Within r2SCAN+rVV10, Al1 Br5 Rb2 in I4mm is found to have a hole eff. mass (ab plane) of 1.4 mₑ and a c-axis hole effective mass of 28 mₑ.

cobalt hydroxide fluoride (Co(OH)F) in R3m was studied in r2SCAN+U+rVV10, where its hole eff. mass (ab plane) equals 3.4 mₑ.